We ran optB88-vdW on ZnCuMg4(100) surface (I422, No. 97) (9.8-Å-thick slab) and found that its work function is 3.85 eV.

When a neutral native Sc interstitial in Sc3Y5 (P4mm, No. 99) (32 atoms/cell) is calculated with DFT (r2SCAN), the density of states within about 0.4 eV of the Fermi level is 1.589 states/eV per atom.